| Crystal | Symmetry | Method | ρ [g cm⁻³] | Energy relative to competing phases [meV/atom] | lab value |
|---|---|---|---|---|---|
| BaBiO3 | Pnma, no. 62 | GGA-PBEsol | 7.70 | 60 | BaBiO3 (orthorhombic): density 7.88 g/cm³ |